Simulation summary

Calculations on gaseous InMe(Me-amd) (name: (N,N'-dimethylacetamidinato)(methyl)indium) with ωB97M-V//ωB97X-D3(BJ) (remark: not checked against measurements) yield a vertical ionization energy of 6.48 eV, an adiabatic ionization energy of 5.38 eV, a vertical electron affinity of 0.63 eV, an adiabatic electron affinity of 1.21 eV and an anion vertical detachment energy of 1.57 eV.

Calculations on Rh9Y4Si5 in R-3m (r2SCAN structure) with DFT (r2SCAN) yield a mean Fermi velocity of 4.45 ×10⁵ m/s.

With r2SCAN+rVV10 with HSE06 band edges, we obtain for interstitial O in wurtzite CdSe in P63mc (remark: a lower state may be missing) a zero phonon line (electron capture at charge +1) of 1.37 eV, a relaxation energy (electron capture at charge +1) of 0.41 eV, a mean phonon energy (electron capture at charge +1) of 39 meV, a classical barrier to nonradiative capture (electron capture at charge +1) of 0.57 eV and an emission width at 300 K (electron capture at charge +1) of 0.37 eV.

Calculations on an O atom (bonded to 3 Ga; 3.39 Å from the defect) (the lower in coupling of 2 such) at an O vacancy (charge +2; the missing O was bonded to 2 Ga and 1 Zn; nearest metals Ga at 2.0 Å, Zn at 2.4 Å, Ga at 2.9 Å, Ga at 3.0 Å and Ga at 3.1 Å) in non-crystalline Ga-Zn oxide of metal composition Ga:Zn = 5:1 with DFT (r2SCAN) (remark: such values missed their lab check; a learned potential made the glass; includes a lasting rearrangement of the glass) yield a quadrupole coupling C_Q of ¹⁷O of 5.92 MHz and a field-gradient asymmetry η of 0.21.

With r2SCAN-D4//ωB97X-D3(BJ), we obtain for the gas-phase reaction SiCl3(CH2CH2CH3) + Si(OSiH3)3 → SiCl2(CH2CH2CH3) + SiCl(OSiH3)3 (second reactant: a molecular model of an E′ centre, which is a threefold Si with an unpaired electron; surface modeled: silica) (remark: not checked against measurements) a reaction enthalpy at 298 K of -29.4 kJ/mol.

With a collision-limit estimate on ωB97M-V//PBE0-D3(BJ), we obtain for the gas-phase reaction BMe2(OH) → BMe2 + OH (remark: not checked against measurements) a log10 of an upper bound on the high-pressure rate constant in s⁻¹ (200 °C) of -50.5, a log10 of an upper bound on the high-pressure rate constant in s⁻¹ (300 °C) of -38.4 and a log10 of an upper bound on the high-pressure rate constant in s⁻¹ (400 °C) of -29.9.

With RPBE//r2SCAN+rVV10, we obtain for the etch step *RuCl + *Cl → RuCl2(g) (the Ru is an adatom, and takes Cl from the terrace) on (0001) surface of ruthenium carrying 4.0 Cl per nm² on the terrace (1.01 nm² cell) (remark: not checked against measurements; the open-shell product is less sure) a reaction energy (to the separated products) of 3.43 eV and a desorption energy of the gaseous product (from its lowest adsorbed form found) of 3.39 eV.

With r2SCAN + Landauer transport, we obtain for the Σ29 (423)[11-2] symmetric tilt grain boundary in rock-salt TiN (remark: this method missed its lab check on pure metals' clean boundaries; may not be converged) a specific resistance of 1.14 fΩ m², a mean electron reflection probability of 59.7 % and a Landauer conductance per area of 0.5236 ×10¹⁵ S/m².

With r2SCAN with HSE06 band edges, we obtain for As on Si's site in α-quartz SiO2 in P3221 (remark: this method missed its lab check) a highest stable charge of 1 e and a lowest stable charge of -1 e.

Calculations on the gas-phase reaction [HfI4]2 → 2 HfI4 with r2SCAN-D4//PBE0-D3(BJ) (remark: not checked against measurements) yield a dissociation enthalpy at 298 K of 2.6 kJ/mol.

Calculations on a surface Al atom (bonded to F and 4 O, and to O of the adsorbate; 1.7 Å below the adsorbate-free surface's top heavy atom) beside intact adsorbed EtOH on amorphous Al2O3 with 7.2 F atoms/nm² (coverage 0.90 per nm²) with PBEsol ΔSCF on r2SCAN+rVV10 geometries (remark: its lab check passed, but had no case like this; one small patch, and a learned potential made the glass; the surface is metastable, as it has a lower form; its calibration, in a metal, may not carry over) yield a core-level Al 2p3/2 binding energy (from the vacuum level of the adsorbate-free surface, calibrated to one measured line) of 81.57 eV.

Calculations on the gas-phase ion-pair formation e⁻ + HfCp(OMe) → HfCp⁺ + OCH3⁻ + e⁻ with r2SCAN-D4//ωB97X-D3(BJ) (remark: not checked against measurements; a ground state's spin is unsure) yield a thermochemical threshold energy at 0 K of 9.66 eV.

Calculations on SiH2Cl(a) → SiHCl(a) + H(a) on CoSi2(110)-Co/Si with harmonic transition-state theory on r2SCAN+rVV10//rev-vdW-DF2 (remark: the same calculation in rev-vdW-DF2 missed its lab check on barriers) yield a log10 of the forward rate constant in s⁻¹ (200 °C) of 11.8, a log10 of the forward rate constant in s⁻¹ (300 °C) of 12.1, a log10 of the forward rate constant in s⁻¹ (400 °C) of 12.3 and a log10 of the backward rate constant in s⁻¹ (300 °C, per site at unit coverages) of 11.8.

Calculations on W vacancy in amorphous Ru46W28N26 (mean over sites) with RPBE on r2SCAN geometries (remark: not checked against measurements; a learned potential made the glass; only 2 sites gave a value; sites were chosen for an easy hop of the host's atom) yield a formation energy (against bulk W) of 1.67 eV.

Calculations on an O atom (bonded to 2 In and 1 Zn; to 2 In and 2 Zn without the defect; 2.85 Å from the defect) at an O vacancy (charge +2; the missing O was bonded to 4 In; nearest metals In at 2.4 Å, In at 2.4 Å, In at 2.5 Å, In at 2.7 Å and Zn at 3.0 Å) in non-crystalline In-Zn oxide of metal composition In:Zn = 1:2 with LAK on r2SCAN geometries (remark: such values missed their lab check; a learned potential made the glass; the structure isn't a minimum in HSE06; the sign means little, as η is near 1) yield a quadrupole coupling C_Q of ¹⁷O of -4.55 MHz.

With DD-PBE0 on r2SCAN+rVV10 geometries, we obtain for Ruddlesden-Popper Sr3Ti2O7 ((001) film at -3% biaxial strain, space group Ccce) (remark: not checked against measurements) a computed band gap of 3.96 eV.

With optB86b-vdW on r2SCAN geometries, we obtain for Co solute in Cu (copper) in Fm-3m (remark: the same calculation in r2SCAN missed its lab check on differences between solutes) an equilibrium activation energy of diffusion by vacancies, from its most stable site of 2.04 eV.

Calculations on the in-layer Si interstitial defect in free-standing ML 2H-MoTe2 with rev-vdW-DF2 (remark: not checked against measurements) yield a formation energy when neutral (from diamond-structure Si) of 1.18 eV.

With DFT (r2SCAN), we obtain for oxygen vacancy in low-density amorphous InGaZnO4 (5.24 g/cm³) (168-atom sample no. 3) (remark: a learned potential made the glass; not checked against measurements; the RPA puts such levels lower in energy; corrected for the glass's own relaxation) a transition level below conduction band (+2/0, between each charge's most stable site) of -0.34 eV.

Calculations on a reconstructed, initially bare β-Ga2O3(010) surface with 0.7 HCl/nm² adsorbed (1.37 nm² cell) with r2SCAN+rVV10 (remark: a rebuilt layer, which a real surface needn't reach) yield a mean Bader charge before the modification (surface Ga bonded to 1 Cl of the added atoms) of 1.96 e, a mean Bader charge after the modification (surface Ga bonded to 1 Cl of the added atoms) of 1.93 e, a mean length of the intact back bonds to O before the modification (surface Ga bonded to 1 Cl of the added atoms) of 1.934 Å and a mean length of the intact back bonds to O after the modification (surface Ga bonded to 1 Cl of the added atoms) of 1.934 Å.

Calculations on an O atom (bonded to 2 Ga and 1 Zn; 3.74 Å from the defect) at interstitial H (charge -1; as a hydroxyl; nearest metals Zn at 2.3 Å, Zn at 2.4 Å, Ga at 2.5 Å, In at 2.7 Å and In at 3.0 Å) in amorphous In-Ga-Zn oxide (In:Ga:Zn = 1:2:1) with LAK on r2SCAN geometries (remark: such values missed their lab check; a learned potential made the glass; metals trap two of the electrons, and in HSE06 such forms are almost never as stable as charge +1) yield a quadrupole coupling C_Q of ¹⁷O of 5.17 MHz.

Calculations on the aqueous cleavage of the Si-Si bond of SiH3-SiH3 (a cluster model of silicon) by HF with H3O⁺ (3 further explicit waters, etchant at 1 mol/L, its parts already together, direct path with no adduct) with PBE0-D3(BJ)/SMD//B3LYP-D4 (remark: this method missed its lab check; the change with temperature is unreliable) yield a log10 of the Eyring rate per bond in s⁻¹ (80 °C, 1 mol/L of preassociated etchant) of -8.5.

Calculations on an isolated pair of neutral Na and Ge atoms (lowest electronic state found, relative to the separate atoms) with scalar-relativistic CCSD(T) (remark: not checked against measurements) yield an interaction energy (1.6 Å apart) of 5.814 eV, an interaction energy (1.8 Å apart) of 2.430 eV, an interaction energy (2 Å apart) of 0.487 eV, an interaction energy (2.2 Å apart) of -0.566 eV and an interaction energy (2.4 Å apart) of -1.079 eV.

Calculations on the gas-phase dissociative electron attachment e⁻ + Al(tBu)3 → Al(tBu)2⁻ + tBu with r2SCAN-D4//ωB97X-D3(BJ) (remark: not checked against measurements) yield a thermochemical threshold energy at 0 K of 1.47 eV.

With PBE0-D3(BJ)//ωB97X-D3(BJ), we obtain for the gas-phase dissociative ionization e⁻ + TMDSO → CH3SiHOSiH(CH3)2⁺ (rearranged) + CH3 + 2 e⁻ (parent molecule: 1,1,3,3-tetramethyldisiloxane) (remark: not checked against measurements) a thermochemical threshold energy at 0 K of 9.95 eV.

With DFT (r2SCAN), we obtain for an O atom (bonded to 1 Ga and 2 Zn; 2.49 Å from the defect) at interstitial H (charge +1; as a hydroxyl; nearest metals Zn at 2.4 Å, In at 2.7 Å, Ga at 2.8 Å, In at 2.8 Å and Zn at 3.0 Å) in non-crystalline In–Ga–Zn oxide with [In]:[Ga]:[Zn] = 5:1:3 (remark: not checked against measurements; a learned potential made the glass; without the cell's charged background, about 0.2 eV higher per unit of positive charge; with the core hole its sign may differ) an initial-state O 1s binding-energy shift (relative to its element's mean in the defect-free film) of 0.84 eV and an initial-state O 1s binding-energy shift (relative to the same atom without the defect) of 0.16 eV.

With transition-state theory with Eckart tunneling on ωB97M-V//ωB97X-D3(BJ), we obtain for the protolytic elimination of CH3CHCH2 from Rh(CH2CHCH2)(CO)2 + N2H4 to form Rh(NH2NH)(CO)2 in the gas phase (remark: this method missed its lab check on rates) a log10 of the rate constant in cm³ molecule⁻¹ s⁻¹ (100 °C, high-pressure limit) of -25.7, a log10 of the rate constant in cm³ molecule⁻¹ s⁻¹ (200 °C, high-pressure limit) of -23.4, a log10 of the rate constant in cm³ molecule⁻¹ s⁻¹ (300 °C, high-pressure limit) of -21.8 and a log10 of the rate constant in cm³ molecule⁻¹ s⁻¹ (400 °C, high-pressure limit) of -20.7.

Calculations on the reaction CH3* → CH2* + H* (decomposition of an adsorbed fragment; the group's H moves to a surface C atom that is two bonds from its site) at two neighbouring top atoms (C-CH3 and bare C) on otherwise H-covered diamond(111) (0.88 nm² cell) with HSE06-D3(BJ)//r2SCAN+rVV10 with a ωB97M-V cluster correction (remark: r2SCAN+rVV10 missed its lab check on barriers) yield an activation barrier of 1.35 eV and a reverse barrier of 1.36 eV.

Calculations on a N-on-Ga antisite in wurtzite gallium(III) nitride in P63mc (charge -1, spin 1/2, about Cs symmetry, nucleus: N with 1 N at 1.46 Å and 3 Ga at 1.98 to 2.14 Å, 1.46 Å from the atom with the most spin, mean of 2 alike) with hybrid DFT (HSE06) yield a principal ¹⁴N hyperfine value (smallest in size) of -4.33 MHz, a principal ¹⁴N hyperfine value (middle in size) of -5.09 MHz, a principal ¹⁴N hyperfine value (largest in size) of 5.42 MHz and a core-polarization part of the isotropic ¹⁴N hyperfine coupling of -2.29 MHz.

With BEEF-vdW on rescaled rev-vdW-DF2 geometries, we obtain for stepped Ir(211) with one Ir atom at a depth of 0.7 Å replaced by Sb (Sb relaxes off the site) (remark: the same calculation in rev-vdW-DF2 missed its lab check on pure metals; metastable, as the impurity lies lower away from the site) a substitution energy (Sb taken from gaseous SbH3 minus 3/2 H2, Ir returned to solid Ir) of -2.45 eV and a segregation energy (from the like site 4.6 Å deep, negative if this site is favored) of -2.38 eV.

With r2SCAN on r2SCAN+rVV10 geometries, we obtain for the reaction Si-N + H2 → Si-H + H-N of one molecule with one Si-N bond in a-SiBCN (8 at.% H, Si28B24N54C8H10 supercell) (at one 1.74 Å bond picked as typical, with the attacked Si bonded to 4 N, and the leaving N to 1 B and 2 Si at angles of 116° and 121° to the bond) (remark: barely checked against measurements; the glass is a bond-switching model; other bonds change too; this glass's gap and easiest reactions may be those of defects; probably about 0.2 eV too low, to judge by coupled cluster on molecules; the attacked bond doesn't fully break) a transition-state energy (relative to the free gas and the empty glass) of 2.33 eV and an activation barrier (from the molecule's lowest state beside the bond) of 1.78 eV.

With DFT (r2SCAN), we obtain for a N2_i molecule in a-In-Ga-Zn-O at an In:Ga:Zn atomic ratio of 1:1:2 (at a site beside a void where it rests at charge 0 as an N2 molecule, with N bonded to no metal, and N bonded to no metal, Fermi level at the conduction band minimum, against N2 gas) (remark: a learned potential made the glass; not checked against measurements; without dispersion; one site in one model; includes a lasting rearrangement of the glass) a formation energy (charge 0) of 1.16 eV.